First-principles data

r²SCAN+U predicts that AgMgNiF6 (C2/c) has a modulus of elasticity in shear of 28.1 GPa, a Young's modulus E of 75.5 GPa, a Poisson's ratio of 0.34, a density of 4.57 g/cm³, an incompressibility K of 77.4 GPa and a universal anisotropy index A^U of 0.57.

r2SCAN predicts that W4Mo3 (I4/mmm) has a modulus of elasticity in shear of 147 GPa, a Young's modulus E of 378 GPa, a Poisson's ratio of 0.29, a density of 15.4 g/cm³, an incompressibility K of 299 GPa and a universal anisotropy index A^U of 0.09.

r2SCAN gives MnFeNi₄ (C2/m, #12) a modulus of elasticity in shear of 77.9 GPa, a Young's modulus E of 205 GPa, a Poisson's ratio of 0.31, a density of 8.48 g/cm³, an incompressibility K of 182 GPa and a universal anisotropy index A^U of 2.3.

r2SCAN gives TaVWRu (F4̄3m, #216) a modulus of elasticity in shear of 123 GPa, a Young's modulus E of 320 GPa, a Poisson's ratio of 0.30, a density of 14.2 g/cm³, an incompressibility K of 264 GPa and a universal anisotropy index A^U of 0.32.

r2SCAN predicts that CaYPd8B2 (P6/mmm) has a modulus of elasticity in shear of 55.2 GPa, a Young's modulus E of 147 GPa, a Poisson's ratio of 0.33, a density of 8.73 g/cm³, an incompressibility K of 146 GPa and a universal anisotropy index A^U of 0.48.

r2SCAN gives Y₇S₈ (Fm3̄m, #225) a modulus of elasticity in shear of 53.6 GPa, a Young's modulus E of 133 GPa, a Poisson's ratio of 0.24, a density of 4.35 g/cm³, an incompressibility K of 84.9 GPa and a universal anisotropy index A^U of 1.0.

r2SCAN gives Ti₃CuAl₂N (Fd3̄m, #227) a modulus of elasticity in shear of 126 GPa, a Young's modulus E of 300 GPa, a Poisson's ratio of 0.19, a density of 4.92 g/cm³, an incompressibility K of 163 GPa and a universal anisotropy index A^U of 0.00.

r2SCAN predicts that D023 HfAl₃ has a modulus of elasticity in shear of 90.4 GPa, a Young's modulus E of 215 GPa, a Poisson's ratio of 0.19, a density of 6.39 g/cm³, an incompressibility K of 114 GPa and a universal anisotropy index A^U of 0.08. In experiments on it, the density is 6.31 g/cm³ (X-ray).